Calculated properties

Ag3S8TeY3 (R-3m) by r2SCAN => root-mean-square displacement of Ag along one axis at 298 K 0.237 Å, root-mean-square displacement of Y along one axis at 298 K 0.116 Å, root-mean-square displacement of Te along one axis at 298 K 0.103 Å, root-mean-square displacement of S along one axis at 298 K 0.115 Å